Relaxed structures from a DFT study of interstitial H near the interface of SiO2 on Si0.75Ge0.25(001) strained to Si

They can include metastable forms and reference structures, such as a clean host or a free molecule. Learned potentials proposed many of the starting structures, and made any amorphous part.

A periodic cell (Ge40H13O138Si226, charge -1), relaxed in HSE06:
417
Lattice="10.8886 10.8886 0 -10.8886 10.8886 0 0.5327 0.1803 30.2467" pbc="T T T"
O -8.074 8.181 0.205
O 2.811 8.211 0.181
O -2.345 13.538 0.247
O -2.558 2.718 0.282
Si -3.811 12.748 0.367
Si 1.637 7.131 0.624
Si -6.95 9.306 0.643
Si 4.423 15.024 0.639
Si 1.659 17.978 0.617
Si 3.941 9.319 0.656
Si -9.606 12.149 0.716
Si 1.298 12.172 0.742
Si -6.499 15.04 0.682
Si -3.414 7.414 0.793
Si -1.78 9.21 0.803
Si 7.254 12.46 0.779
Si -3.425 18.248 0.793
Si -1.74 19.985 0.762
Si -1.445 3.792 0.863
Si -1.347 14.658 0.863
Si 2.8 5.456 1.87
Si 2.832 16.307 1.867
Si -2.562 5.544 1.99
Si -5.292 8.225 1.963
Si 0.066 8.25 1.973
Si 5.588 8.196 1.96
Si -8.053 10.925 1.98
Si 2.83 10.92 1.999
Si -2.741 11.029 1.974
Si -2.546 16.384 1.976
Si 0.093 19.083 1.984
Si 8.3 10.849 2.102
Si -5.208 13.658 2.054
Si 5.687 13.665 2.064
Si 0.067 2.616 2.18
Si 0.088 13.487 2.239
Si 1.512 4.081 3.325
Si -6.673 6.793 3.263
Si 4.2 6.788 3.278
Si -9.41 9.55 3.343
Si -6.666 12.301 3.326
Si 4.218 12.3 3.332
Si 1.539 14.954 3.343
Si -3.884 4.16 3.403
Si -1.182 6.829 3.384
Si 6.863 9.549 3.411
Si -3.99 9.611 3.362
Si 1.468 9.553 3.361
Si -3.889 15.025 3.393
Si -1.189 17.684 3.382
Si -1.323 12.146 3.478
Si 9.624 12.177 3.515
Ge -5.348 5.461 4.746
Si -8.012 8.175 4.664
Si -2.597 8.217 4.694
Si 2.872 8.181 4.672
Si -8.007 13.649 4.713
Si 2.896 13.649 4.739
Ge -5.342 16.338 4.735
Si -2.586 19.072 4.716
Si -2.572 2.762 4.781
Ge 0.144 5.421 4.757
Ge 0.103 10.842 4.819
Ge -5.367 10.908 4.773
Ge 5.519 10.917 4.786
Si -2.567 13.641 4.772
Ge 0.155 16.298 4.761
Ge 0.132 21.713 4.834
Ge 1.539 6.832 6.136
Ge -3.936 6.858 6.138
Si -6.723 9.511 6.131
Si 4.161 9.512 6.14
Ge 1.51 12.281 6.146
Si -6.688 14.973 6.147
Ge -3.947 17.73 6.149
Ge 1.54 17.722 6.133
Si -1.22 4.069 6.173
Si -1.274 9.486 6.181
Ge -9.368 12.288 6.15
Ge -3.959 12.302 6.167
Ge 6.937 12.301 6.176
Si -1.222 14.948 6.169
Si 4.21 14.977 6.164
Si -1.27 20.37 6.184
Si -2.581 5.436 7.513
Si 2.879 5.445 7.539
Si -5.345 8.202 7.525
Si 0.113 8.161 7.525
Si 5.544 8.204 7.528
Si -8.037 10.874 7.526
Si -2.594 10.889 7.538
Si 2.846 10.878 7.529
Si 8.301 10.886 7.543
Si -5.338 13.651 7.542
Si -2.576 16.318 7.515
Si 2.877 16.337 7.545
Si 0.118 19.046 7.529
Si 0.125 2.732 7.555
Si 0.126 13.621 7.556
Si 5.558 13.653 7.553
Si 1.52 4.07 8.886
Si -1.237 6.798 8.872
Si 4.204 6.838 8.904
Si -3.967 9.538 8.886
Si 1.482 9.512 8.877
Si 6.922 9.537 8.89
Si -6.703 12.277 8.86
Si -1.254 12.265 8.906
Si 4.185 12.277 8.862
Si 9.637 12.266 8.91
Si -3.933 14.972 8.888
Si 1.519 14.959 8.888
Si 6.961 14.976 8.894
Si -1.238 17.685 8.872
Si 4.206 17.729 8.905
Si 1.485 20.404 8.877
Si -2.594 8.163 10.215
Si -2.592 19.051 10.217
Ge 0.12 5.411 10.261
Si 2.847 8.201 10.273
Ge -5.36 10.918 10.259
Ge 0.109 10.864 10.279
Ge 5.529 10.919 10.262
Si -8.005 13.627 10.265
Si -2.591 13.636 10.289
Si 2.884 13.628 10.267
Si 8.3 13.637 10.293
Ge -5.309 16.332 10.276
Ge 0.12 16.301 10.262
Ge 5.579 16.333 10.279
Si 2.848 19.091 10.274
Ge 0.111 21.752 10.281
Si -1.288 9.477 11.63
Si 9.601 9.477 11.632
Si -1.229 4.069 11.691
Ge -3.912 6.833 11.691
Ge 1.513 6.793 11.676
Si -6.725 9.575 11.668
Si 4.164 9.573 11.667
Ge -9.355 12.258 11.67
Ge -4 12.308 11.703
Ge 1.533 12.257 11.668
Ge 6.891 12.308 11.706
Si -6.665 14.96 11.676
Si -1.233 14.957 11.688
Si 4.223 14.96 11.678
Ge -3.913 17.72 11.69
Ge 1.512 17.684 11.676
Si 0.148 2.719 13.033
Si 0.046 8.114 13.004
Si -5.342 8.24 12.984
Si 5.548 8.239 12.984
Si -2.66 10.82 12.976
Si 8.232 10.82 12.981
Si 0.146 13.608 13.029
Si 0.046 19.004 13.007
Si -2.553 5.429 13.085
Si 2.918 5.425 13.061
Si -8.03 10.903 13.126
Si 2.859 10.903 13.124
Si -2.554 16.317 13.085
Si 2.916 16.315 13.061
Si -5.361 13.678 13.158
Si 5.528 13.677 13.159
Si -1.277 12.178 14.233
Si 9.615 12.178 14.239
Si 1.424 9.438 14.31
Si 1.424 20.328 14.313
Si 1.556 4.048 14.391
Si 4.263 6.889 14.359
Si -4.013 9.527 14.409
Si 6.876 9.524 14.411
Si 1.553 14.936 14.389
Si 4.261 17.778 14.358
Si -1.249 6.804 14.482
Si 4.173 12.309 14.55
Si -3.913 15.023 14.489
Si 6.976 15.023 14.489
Si -1.25 17.692 14.483
Si -6.715 12.31 14.551
Si 0.008 10.759 15.576
Si 10.897 10.758 15.584
Si 2.808 8.159 15.695
Si -2.514 13.535 15.677
Si 8.375 13.535 15.68
Si 2.807 19.048 15.697
Ge 0.204 5.411 15.786
Ge -5.121 5.749 15.828
Ge 5.77 5.748 15.832
Si -2.633 8.217 15.791
Si 8.254 8.211 15.795
Ge 0.203 16.298 15.786
Si 3.01 2.97 15.939
Ge -5.311 10.916 15.888
Ge 5.577 10.914 15.887
Si 3.009 13.858 15.935
O 1.06 0.881 16.326
O 1.061 11.78 16.305
Si -0.816 3.623 16.953
Si -0.819 14.512 16.953
Si 4.202 4.605 17.066
Si 1.809 6.572 17.1
Si -6.925 9.613 17.089
Si 3.964 9.611 17.09
Si -1.483 9.758 17.069
Si 9.404 9.752 17.071
Si -3.593 12.055 17.129
Si 7.296 12.051 17.127
Si 4.199 15.493 17.062
Si 1.807 17.459 17.101
Si 0.801 2.019 17.448
O 2.307 2.632 17.439
Si 0.799 12.906 17.439
O 2.306 13.519 17.436
Ge -3.958 7.182 17.496
Ge 6.932 7.177 17.506
O 3.021 5.606 17.63
O -2.523 10.911 17.624
O 8.366 10.908 17.624
O 3.019 16.493 17.63
H -7.857 10.541 17.784
H 3.032 10.539 17.784
H -1.257 4.008 18.304
O -5.871 14.875 18.33
H -1.265 14.895 18.303
O 5.014 14.869 18.324
O 1.091 7.215 18.41
O -0.903 8.963 18.382
O -4.086 12.916 18.423
O 6.799 12.909 18.422
O 1.088 18.099 18.412
O -0.904 19.849 18.386
Si -5.552 8.571 18.618
Si 5.337 8.568 18.62
O 0.305 1.266 18.789
O 0.303 12.132 18.768
O -3.349 4.476 19.131
Si -0.263 7.681 19.144
Si -4.578 14.301 19.096
Si 6.312 14.299 19.086
Si -0.263 18.568 19.149
O -1.303 6.427 19.181
O -3.351 15.368 19.158
O -1.305 17.316 19.196
Si -2.88 6.025 19.369
Si -2.881 16.916 19.394
O -4.959 9.862 19.461
O 5.931 9.86 19.461
O -6.128 7.544 19.769
O 4.761 7.544 19.775
Si 0.023 1.268 20.373
Si 0.03 12.15 20.355
O 0.156 8.164 20.627
O -5.067 13.997 20.588
O 5.831 14.006 20.583
O 0.159 19.053 20.631
O -1.556 12.092 20.728
O 9.324 12.092 20.739
O 0.653 2.627 20.938
O 0.67 13.516 20.894
O -3.139 6.313 20.956
Si -5.248 10.418 20.958
Si 5.634 10.422 20.954
O -10.198 10.8 20.97
O 0.698 10.799 20.961
O -6.247 11.681 21.021
O 4.642 11.69 21.002
O -3.132 17.21 20.983
O -7.647 13.857 21.247
O 3.254 13.874 21.241
Si -6.31 7.678 21.377
Si 4.576 7.684 21.382
Si -6.186 13.237 21.461
Si 4.71 13.243 21.452
Si 0.043 9.455 21.591
O -3.847 10.911 21.565
O 7.032 10.909 21.572
O 1.589 15.871 21.647
Si 0.036 20.343 21.595
O 1.599 4.979 21.667
O 3.058 7.267 21.736
O 3.058 18.159 21.731
Si 1.78 3.36 21.823
O -5.945 9.207 21.786
O 4.927 9.218 21.783
O -1.537 9.725 21.835
O 9.342 9.718 21.831
Si 8.588 11.148 21.844
Si -2.292 11.155 21.838
Si 1.78 14.251 21.797
O -5.342 6.69 22.199
O 5.549 6.709 22.212
Si -3.853 6.107 22.4
Si -3.856 17.007 22.425
Si 2.345 6.087 22.579
Si 2.337 16.976 22.562
O -3.902 4.55 22.859
O -3.914 15.449 22.876
O 0.777 9.172 22.988
O -5.686 13.428 22.987
O 5.219 13.417 22.978
O 0.764 20.061 22.996
O 1.532 2.834 23.324
O -2.14 11.845 23.279
O 8.742 11.826 23.291
O 1.519 13.712 23.291
O 3.473 16.14 23.349
O 3.482 5.262 23.376
O -3.132 6.943 23.579
O -3.149 17.84 23.619
O 1.356 6.724 23.673
O 1.352 17.61 23.663
Si -4.693 14.389 23.833
Si 6.208 14.384 23.821
H 1.958 14.113 24.045
H 1.966 3.252 24.073
Si 0.676 8.094 24.183
Si 0.669 18.976 24.185
O -0.851 7.766 24.503
O -0.856 18.647 24.515
Si -2.801 12.09 24.725
Si 8.1 12.095 24.739
O -3.689 13.438 24.657
O 7.214 13.446 24.66
Si 3.925 5.117 24.914
Si -2.284 7.215 24.93
O -5.554 15.232 24.909
O 5.335 15.234 24.884
Si 3.912 15.982 24.884
Si -2.29 18.115 24.965
O -3.706 10.791 25.12
O 7.192 10.813 25.175
O 1.381 8.678 25.49
O 2.743 15.054 25.523
O 1.376 19.557 25.494
O 2.745 4.214 25.569
O 4.066 6.57 25.582
O 4.016 17.424 25.578
O -2.133 5.819 25.748
O 9.335 12.345 25.748
O -1.583 12.342 25.751
O -2.139 16.725 25.79
O -2.948 8.358 25.867
O 7.96 8.384 25.909
O -5.466 8.78 25.861
O 5.445 8.83 25.976
Si -4.039 9.533 26.1
H -8.055 10.634 26.117
H 2.854 10.626 26.125
Si 6.883 9.566 26.175
O 0.78 2.684 26.424
O 0.749 13.583 26.403
Si -6.352 7.649 26.631
Si 4.548 7.661 26.678
Si -8.736 9.46 26.67
Si 2.152 9.462 26.676
Si 2.024 14.463 26.847
Si -0.718 2.237 26.884
Si 2.056 3.565 26.883
Si -0.745 13.128 26.882
O -1.517 3.614 27.219
Si -1.9 5.194 27.226
O -1.535 14.507 27.228
O -7.632 8.41 27.264
O 3.243 8.404 27.283
Si -1.919 16.085 27.265
O -4.059 10.137 27.594
O -7.737 13.517 27.594
O 3.11 13.539 27.597
O -5.479 6.839 27.739
O 6.915 10.202 27.669
O 5.302 15.049 27.654
O -5.594 15.053 27.692
O 1.634 4.778 27.849
O 5.398 6.839 27.787
O 1.089 9.967 27.783
O 1.623 15.711 27.775
O 1.093 20.845 27.791
O -0.689 6.031 27.926
O -3.276 5.372 28.045
O 5.354 12.348 27.994
O -0.711 16.91 27.987
O -0.549 12.067 28.088
O 10.345 12.063 28.1
O -5.518 12.339 28.077
O -3.29 16.281 28.081
Si -6.302 13.728 28.323
Si 4.567 13.732 28.264
Si 6.032 16.347 28.324
Si -4.869 16.342 28.375
Si -4.758 11.054 28.73
Si 6.148 11.142 28.743
Si 0.587 5.544 28.808
Si 0.138 10.78 28.814
Si 11.017 10.76 28.812
Si 0.614 16.442 28.802
O 9.915 9.735 29.424
O -0.941 9.757 29.449
O 1.387 6.744 29.531
O -5.853 10.142 29.504
O 1.424 17.655 29.494
H -3.159 7.326 29.61
O 5.111 10.215 29.569
H -3.924 13.84 29.578
H -3.176 18.21 29.605
O -3.617 11.539 29.743
O 7.217 11.856 29.712
O 4.424 14.044 29.845
O 0.013 4.485 29.871
O -6.561 14.091 29.88
O 0.155 15.386 29.914
O 5.775 16.272 29.927
H 2.343 2.359 29.956
O 5.743 5.41 29.974
H 2.404 13.315 30.049
O -9.953 11.226 30.125
O 0.993 11.28 30.082
